Computed values

At the PBE level, Sn substituting for Ti in ZrTi2N3 in P-3m1 (1 in 8) shows a density of states within about 0.4 eV of the Fermi energy of 0.428 states/eV per atom.